First-principles data

strained cells' stresses (r2SCAN) gives CoTaSi (space group F4̄3m) (temperature: 300, bands: hse06, carriers: holes, doping: 19) a longitudinal elastic constant c_l (input to AMSET) of 387 GPa.

r2SCAN+U+rVV10 gives VBrF₂ (space group C2/m) a largest site-resolved magnetic moment of 1.53 μB, a saturation magnetization of 0.00 T and an E(lowest non-FM order) − E(FM) of -10 meV per magnetic atom.

r2SCAN gives Be₃Ru (space group I4mm) a magnetic moment per atom of 0.00 μ_B/atom.

HSE06 gives Bi₂Sb₂C₃H₆Te₅Cl₂ (space group P1̄) a calculated E_g of 0.78 eV.

r2SCAN predicts that Tc₇MoZr₃Sc (space group Pmm2) has a bulk modulus of 203 GPa.

r2SCAN, Reuss's bound at 300 K gives Al₅Ni₄Mn₇ (space group P4̄3m) a B_R (300 K, r2SCAN) of 112.8 GPa.

r2SCAN gives the (101̄0) surface of hafnium(III) nitride (HfN) (space group P6₃/mmc) a workfunction of 3.28 eV. When HfN (Fm-3m) is measured, the work function is 3.7 eV.

r2SCAN gives zirconium monosilicide (ZrSi) (space group I4₁/amd) a crystallographic density D_x of 5.62 g cm⁻³, a decomposition energy (negative if stable) of 10 meV atom⁻¹, a cohesion energy of 6.15 eV/atom and a DOS at the Fermi level of 0.27 per eV per atom. Measurements on ZrSi (phase not stated) find a density of 5.56 g/cm³ (X-ray).

r2SCAN gives Ni₂SbAs (space group P6̄m2) a bulk modulus of 135 GPa.

r2SCAN gives Ir₃Y₂Ge₅ (space group P4/mnc) a crystallographic density D_x of 10.59 g cm⁻³, a decomposition energy (negative if stable) of 133 meV atom⁻¹, a cohesion energy of 5.55 eV/atom and a DOS at the Fermi level of 0.40 per eV per atom.

r2SCAN gives RaSiO3 (space group P63/mmc) a magnetic moment per atom of 0.00 μ_B/atom.

r2SCAN+rVV10 predicts that In₃TlF₆ (space group P4/mmm) has a bulk modulus of 56 GPa.

r2SCAN+D4, from the optical spectrum gives Hg₉Lu₂Ge₄F₂₄ (space group P1̄) (wavelength: 633, thickness: 10) an ω_p,intra of 4.34 eV.

r2SCAN+U predicts that Nb₁₁FeO₁₂ (space group I4/mmm) has a volume per atom of 12.4 Å^3/atom.

r2SCAN predicts that Ni₂BaP₂ (space group I4/mmm) (spin-orbit: if heavy) has a logarithmic average phonon frequency ω_log in r2SCAN, including any spin-orbit correction of 15.3 meV, a clean-limit λ_L (r2SCAN, SOC-corrected where applicable) of 51 nm, a coherence length ξ of the defect-free superconductor from r2SCAN, with any correction for spin-orbit interaction of 124 nm, a relative width of the superconducting gap distribution on the Fermi surface in r2SCAN, with any spin-orbit coupling correction of 50 % and a λ⟨ω²⟩ (r2SCAN, with any SOC correction) of 283 meV².

r2SCAN predicts that LaSr₇O₈ (space group Fm3̄m) (spin-orbit: if heavy) has a phonon-limited resistivity at room temperature along the most conductive direction (r2SCAN, with any spin-orbit correction) of 37.39 μΩ·cm, a ρ_max/ρ_min over directions (r2SCAN, SOC-corrected where applicable) of 1.00, a phonon-limited resistivity at 77 K from the Ziman formula (r2SCAN, including any spin-orbit correction) of 3.13 μΩ·cm, a phonon-limited TCR at room temperature of 0.410 % per K, a Drude relaxation time at room temperature (r2SCAN, with any spin-orbit correction) of 16.3 fs and a ħω_p (r2SCAN, incl. any SOC correction) of 2.83 eV.

r2SCAN+rVV10 gives Tl₄Si₂Te₅Se (space group C2) a bulk modulus of 15 GPa.

r2SCAN predicts that FeC2 (space group P-6m2) has a bulk modulus of 327 GPa.

r2SCAN predicts that Mo₂NbKSi₆N₁₂ (space group P6₃/mcm) has a lattice thermal conductivity along the most conductive direction at room temperature (BTE, r2SCAN) of 79.26 W/mK.

the Boltzmann equation for a metal (on r2SCAN's electron-phonon coupling, with PBEsol's spin-orbit correction) predicts that Sn₂Y (space group Cmcm) (spin-orbit: if heavy) has a phonon contribution to the electrical resistivity at room temperature at the r2SCAN level, with any spin-orbit coupling (SOC) correction included of 22.33 μΩ·cm, a phonon-limited resistivity at room temperature along the most conductive direction (r2SCAN, with any spin-orbit correction) of 16.06 μΩ·cm, a ρ_max/ρ_min over directions (r2SCAN, SOC-corrected where applicable) of 2.06, an electron MFP at room temperature (r²SCAN, incl. SOC correction if any) of 7.8 nm, a τ_Drude(300 K) of 9.1 fs and a r2SCAN square-wire resistivity ρ (w = 8 nm, T = 300 K, any SOC correction included) of 30.4 μΩ·cm.

r2SCAN predicts that Zn₂LaPN₄ (space group I4̄2m) has a shear elastic modulus of 80 GPa and a Young's modulus of elasticity of 206 GPa.

r2SCAN+rVV10 gives MgCs₂Te₂ (space group Cmc2₁) a ΔE_f of -1.18 eV/atom.

r2SCAN+rVV10 predicts that the (160) surface of GaZnCu₂Si₂P₃S₃ (space group P2) (remark: may be polar) has a γ_surf of 0.97 J m⁻².

r2SCAN predicts that the (100) surface of PdKF₅ (space group P2₁2₁2₁) has a γ_surf of 0.15 J m⁻².